Computed values

According to PW91, AlNbHf₃Si₃ in Pm, No. 6 has a mean density of states in a window of roughly ±0.2 eV centred on E_F of 0.250 states/eV per atom.
According to r2SCAN meta-GGA, Ti₃P₂Te₃ in P6̄2m, No. 189 (remark: doubtful) has a mean density of states in a window of roughly ±0.2 eV centred on E_F of 0.521 states/eV per atom.
At the PBE+D3(BJ) level, In₄TeSeS₂ in P3m1, No. 156 shows a bulk modulus B of 28 GPa.
At the DFT (PBEsol) level, a 2D form of Sn₂HfS₄Se₂ (strained -1.2% along both in-plane axes) (remark: doubtful) shows a valence band maximum below the vacuum level of 6.32 eV.